Simulation summary

With PBEsol, we obtain for In$_{2}$Si$_{2}$O$_{7}$ (space group C2/m) (-2.4% strain along the [010] axis, no transverse cell relaxation) a static dielectric constant of 10.
Calculations on AlAsO$_{4}$ (space group I$\bar{4}$) with RPA@r2SCAN yield a formation energy of -2.3 eV/atom. As measured, AlAsO4 (P3121) has a formation enthalpy of -1431.1 kJ/mol (298.15 K).
Calculations on CsLiZnTe2 (space group I-4m2) with LDA yield an electron effective mass of 0.16 m_e.
Calculations on Sn3InO (space group Pm-3m) (-1% biaxial strain in the (001) plane) with HSE06 yield a calculated band gap of 0.0 eV.
Calculations on SrCaCu$_{2}$As$_{2}$ (space group P$\bar{3}$m1) with PET-OMat-S (machine-learned potential) yield a bulk modulus of 61 GPa.
With GFN1-xTB (tight binding), we obtain for SiGe3 (space group Imm2) a calculated band gap of 0.0 eV.
Calculations on CsRb2ReO4 (space group I-4) with HSE06 yield a calculated band gap of 3.3 eV.
Calculations on ZrN (space group P$\bar{6}$2m) (under biaxial strain of -1.2% in the (0001) plane) with HSE06 (remark: without LO-TO splitting) yield a highest zone-center phonon of 736 cm-1.
Calculations on TiNbRu$_{2}$ (space group P4/mmm) (under +1.2% shear between [100] and [001]) with PBEsol (remark: without LO-TO splitting) yield a highest zone-center phonon of 258 cm-1.
Calculations on Nb$_{4}$InZnC$_{2}$ (space group P$\bar{6}$m2) with PBEsol yield a resistivity at 300 K of 34 μΩ cm.
With r2SCAN, we obtain for In$_{2}$CO (space group P$\bar{4}$m2) (remark: without LO-TO splitting) a highest zone-center phonon of 615 cm-1.
With PBEsol+SOC, we obtain for Nb$_{6}$GaBi (space group Pm$\bar{3}$) a density of states within about 0.2 eV of the Fermi level of 1.378 states/eV per atom.
Calculations on LiTiZnGa (space group Pmmm) with HSE06 yield a bulk modulus of 84 GPa.
Calculations on WTa5C6 (space group C222) with PBEsol yield a formation energy of 0.0 eV/atom.
With LDA, we obtain for PtZn$_{3}$ (space group I4/mmm) a resistivity times mean free path, ρλ (in the basal plane) of 9.661 10⁻¹⁶ Ω m² and a resistivity times mean free path, ρλ (along c) of 15.81 10⁻¹⁶ Ω m².
With LDA, we obtain for Mg$_{2}$SSe (space group R$\bar{3}$m) (under biaxial strain of -1% in the (0001) plane) a volume of 18 Å³/atom.